First-principles data

amorphous InGaZnO4 of low density (5.53 g/cm³), O atom (bonded to 3 In and 1 Zn; 2.80 Å from the defect) at interstitial H (charge -1; as H on metal; nearest metals Zn at 1.6 Å, Zn at 1.7 Å, Zn at 2.9 Å, Zn at 3.1 Å and In at 3.3 Å) by DFT-r2SCAN (remark: not checked against measurements; a learned potential made the glass; usually not the lowest form at this charge; without the cell's charged background, about 0.2 eV higher per unit of positive charge; with the core hole its sign may differ) -> initial-state O 1s core-level shift (CLS) from the mean O binding energy in the defect-free film -0.27 eV, initial-state oxygen 1s core-electron binding energy minus that of the same atom without the defect -0.18 eV
amorphous Si3N4 with 4.3 NH2 and 4.3 NH per nm², carrying the product of RuO4 → RuO4* (with new covalent bonds), reaction RuO2(μ-O)2* + H2 → (RuO2(μ-O)2·H2)* (with its H-H bond parted), 1.16 nm² cell by r²SCAN+rVV10 (remark: its edge-sharing tetrahedra may be unusually reactive; one patch of a glass that a learned potential made; the precursor's own reaction is doubtful; the slab has a lower form) -> length of the new H-O bond in the product (shorter of two) 0.96 Å, length of the new H-O bond in the product (longer of two) 0.99 Å
the reaction CH2CHCHO* + O* → CH2CHCO* + OH* on Ru(0001) by rev-vdW-DF2 -> C-H bond length in the transition state (breaking bond) 1.56 Å, d(H–O) at the transition state for the incipient bond 1.34 Å, abs(ν_imag) at the TS, rigid slab 1498 cm⁻¹, q_ads(TS), net Bader charge -1.38 e, ZPE difference between transition state and initial state -0.16 eV
free-standing HfO2 slab (parent phase: polar orthorhombic Pca21, orientation: (110), cation layers: 8), c-axis polarization, 1 HF added to each side of the slab, in-plane cell area 36 Å² by r²SCAN+rVV10 (remark: not checked against measurements) -> average bond length in cation layer 1 from the surface (averaged over both surfaces) 2.078 Å, average bond length in cation layer 2 from the surface (averaged over both surfaces) 2.124 Å, average bond length in cation layer 3 from the surface (averaged over both surfaces) 2.125 Å, average bond length in cation layer 4 from the surface (averaged over both surfaces) 2.130 Å
hexagonal GeO2, nitrogen on the oxygen site, charge +1, spin 1, about C1 symmetry, nucleus: N with 2 Ge at 1.93 to 1.95 Å, part of the defect and with the most spin by DFT-HSE06 (remark: a lower, rearranged state exists) -> ¹⁴N isotropic hyperfine coupling constant 30.7 MHz, ¹⁴N anisotropic hyperfine constant b (A∥ = a + 2b) -22.2 MHz, e²Qq/h (¹⁴N) -3.61 MHz, EFG asymmetry parameter η 0.05, atomic spin population (Voronoi partitioning) 1.839 electrons, Ns↑ − Ns↓ in the atom's PAW sphere 0.046 electrons
wz-AlN:Mg,Ta with 25% Mg and 12.5% Ta as percentages of all cation sites, biaxially strained (+3%) (0001) film, single Al30Mg12Ta6N48 SQS, coherent polarization reversal through the layered hexagonal phase by r²SCAN+rVV10 (remark: not checked against measurements) -> polarization switching barrier 49.9 meV per formula unit, ΔE between final and initial polarization states, E_final − E_initial, with dopants kept on their original sites -1.4 meV per formula unit, Ps = ΔP/2 along the c axis 102.1 μC cm⁻²
zinc-blende BP (#216), carbon interstitial, 1 × 10²⁰ cm⁻³ defects in the +1 charge state, 1 unpaired electron each, excluding scattering by free carriers by PBEsol (partly with r²SCAN force constants) + T-matrix and Boltzmann transport (remark: the same calculation in r2SCAN missed its lab check on dopants that give free carriers; leaves out scattering by the defect's spin or reorientation; from a small supercell, whose images affect the defect strongly) -> suppression of the phonon thermal conductivity at 300 K 64 %, Δ(1/κ) at 300 K 3.6 m K/kW
Sr-doped m-ZrO2 (P21/c), 3.12 cat% Sr, with 1.56% compensating O vacancies, in-plane lattice fixed to the polar phase's (001) plane at +3% biaxial strain, most stable orientation of this phase, one Zr31SrO63 special quasirandom structure by r²SCAN+rVV10 (remark: not checked against measurements) -> average low-frequency dielectric constant at constant strain 20.2, εzz(0) at fixed strain, z along the film normal, long and twofold axes perpendicular to z 22.1, orientationally averaged ε∞ 4.80, smallest principal component of the clamped static dielectric tensor 17.2, intermediate principal value of the clamped static dielectric tensor 21.3, highest principal component of the static clamped-strain permittivity 22.2